Compound, Symmetry, Case, Theory, Remark, Result
TiSi2, Cmcm, "randomly placed interstitial O atoms, 3.0 per 100 lattice sites, begun on the site that a later DFT search found, atoms at rest, averaged over directions", PBEsol + Kubo-Greenwood, not checked against measurements; the extrapolation to zero broadening is over 20% unsure, residual resistivity 74.1 μΩ cm; residual resistivity per defect concentration 24 μΩ cm per % of sites
hydroxylated α-Al₂O₃(0001) with a bridging OH density of 15.3 nm⁻², -, "band of the O-H stretch of weakly hydrogen-bonded OH bonded to two Al (the lower in wavenumber of 2 such; one mode per cell) at the reacting site before the step O-SiMe3* + Al2Me6 → O-Al2Me5* + SiMe4 (earlier: SiMe3(NMe2) binds at O-H and loses NMe2 as HNMe2), 1.4 nm² cell", rev-vdW-DF2, not checked against measurements, "infrared intensity (per cell, field normal to the surface) 3.9 km/mol"
F-43m InSb containing 2.3×10²⁰ cm⁻³ of Cd_In defects (1.56% of In sites), -, "periodic array of neutral dopants, at the undoped r2SCAN+rVV10 lattice, no spin-orbit coupling", TASK on r2SCAN geometries, the same calculation in HSE06 missed its lab check, rise of the absorption edge (undoped host with as many holes in rigid bands) 0.271 eV; optical effective mass (undoped host with as many holes in rigid bands) 0.352 m_e; unscreened plasma energy (undoped host with as many holes in rigid bands) 0.939 eV
gas-phase dissociation IrCp(vtms)(CO) → IrCp(vtms) + CO, -, vtms: vinyltrimethylsilane, ωB97M-V//ωB97X-D3(BJ), not checked against measurements; far from the other functionals, bond dissociation energy at 0 K 2.07 eV